Computed values

r2SCAN+U gives Fe2TeO6 (Pbcn) a bulk modulus of 201 GPa.

In the lab, CaTe (B1, Fm-3m) shows a formation enthalpy of -263.6 kJ/mol, or -1.366 eV/atom (298.15 K). r2SCAN+rVV10 predicts that B3 CaTe has an enthalpy of formation of -1.60 eV atom⁻¹.

r²SCAN gives HfMoN2 (Pnma) a modulus of rigidity (G) of 174 GPa and an elastic modulus of 439 GPa.

r2SCAN with the coupling to phonons predicts that tetragonal Nb₃Te₂ (I4/mmm) has a r2SCAN Sommerfeld coefficient of 8.50 mJ/(mol K²).